First-principles data

- low-density amorphous InGaZnO4 (5.53 g/cm³), O atom (bonded to 1 In and 3 Zn; 2.79 Å from the defect) at an O vacancy holding one H (charge +1; as H on metal; the missing O was bonded to 3 Ga and 1 Zn; nearest metals Ga at 2.1 Å, Zn at 2.2 Å, Ga at 2.4 Å, Ga at 2.5 Å and Ga at 3.1 Å): LAK on r2SCAN geometries (remark: such values missed their lab check; a learned potential made the glass; the structure isn't a minimum in HSE06) quadrupole coupling C_Q of ¹⁷O -1.92 MHz